Simulation summary

Formula; Case; Method; Remark; Result
reaction Ti(Cp)* + H* → Ti* + CpH* on Si/Ti-terminated Ti5Si3(0001); -; RPBE//rev-vdW-DF2; "this method puts whole depositions too far uphill; the program warned about an electronic state"; surface reaction energy ΔE, each adsorbate in its own cell 2.46 eV
atomic Br adsorbed on Si-terminated NbSi2(10-12) precovered with 6.5 Br per nm²; slab cell with a surface area of 1.53 nm²; RPBE//rev-vdW-DF2; "the same calculation in rev-vdW-DF2 missed its lab check on clean surfaces; the surface itself rearranges"; "surface binding energy of the adsorbate, E_b (negative if bound) -1.68 eV; adsorption energy difference from the bare surface (positive if weaker) 1.05 eV"
Zr diffusion along the Σ7 (21-30)[0001] symmetric tilt grain boundary in hcp Ru; -; DFT (r2SCAN); this method missed its lab check; "energy of substitutional Zr relative to the lowest-energy Zr configuration there 0.00 eV; energy of the Zr–vacancy pair on the Ru lattice sites above the Zr ground-state configuration there 1.12 eV; ΔE of the Zr interstitial or interstitialcy vs. the most stable Zr configuration there 0.92 eV"
amorphous mixed oxide of indium, gallium and zinc in the atomic proportions 4:2:3; "In atom (with a share of the trapped electrons; neighbours O at 2.14, 2.15 and 2.24 Å; nearest metal Zn at 2.52 Å; 1.83 Å from the defect) at an O vacancy with one H 2.7 Å away (charge -1; as H on metal; the missing O was bonded to 1 In, 1 Ga and 1 Zn; the metals nearest to the vacant site are Zn at 1.8 Å, In at 1.8 Å, In at 2.8 Å, In at 2.9 Å and Ga at 3.1 Å)"; DFT (r2SCAN); "a learned potential made the glass; metals trap two of the electrons, and in HSE06 such forms are almost never as stable as charge +1"; sphere-projected s population difference for the same atom (defective minus defect-free) 0.22
N_i near the SiO2/Si3N4 interface; depth of 1.2 Å in amorphous SiO2 from interface 1, 1 N neighbor(s) in charge state +3, 3 Si neighbor(s) in charge state -3, E_F = E_VBM of a-Si3N4, referenced to molecular N2; HISS; "one site in one model; includes a wider rearrangement of the stack; the defect moves or rebonds away from this site; not checked against measurements"; formation energy of the -2 charge state 9.13 eV
amorphous mixed oxide of indium, gallium and zinc in the atomic proportions 2:3:1; "O atom (bonded to 1 In and 2 Ga; 3.79 Å from the defect) at an O vacancy holding one H (charge -1; as H on metal; the missing O was bonded to 1 In and 2 Ga; nearest metals In at 1.8 Å, Ga at 1.8 Å, Ga at 2.4 Å, Zn at 2.8 Å and In at 2.9 Å)"; DFT (r2SCAN); "such values missed their lab check; a learned potential made the glass; metals trap two of the electrons, and in HSE06 such forms are almost never as stable as charge +1"; "¹⁷O quadrupole coupling constant (C_Q) 5.86 MHz; EFG asymmetry parameter η 0.36"
Br adatom on Si-terminated Mo3Si(110) at an Si precoverage of 17.7 nm⁻²; slab cell with a surface area of 1.35 nm²; rev-vdW-DF2; the search may have missed a lower arrangement of the layer; shortest interfacial Br–Si bond, adsorbate Br to surface Si 2.29 angstrom
ferroelectric Pca2_1 Hf0.5Zr0.5O2(001) film sandwiched between Ta-terminated TaN(111) electrodes under short-circuit conditions; 8 cation planes thick, ordered alloy, rock-salt TaN strained to fit the film, abrupt single-domain model, polarization counted from cubic fluorite, with 1/2 O added and 1/2 H added for each outermost cation at its top interface, polarized toward the top interface; spin-polarized r²SCAN+rVV10 on geometries relaxed without spin; "not checked against measurements; an electrode reconstructed; an electrode reconstructed in the reference capacitor; includes any change in the interface's reconstruction"; reaction energy for hydroxylating the stoichiometric interface from O2 and H2 at 0 K, uncorrected -5.46 eV per OH added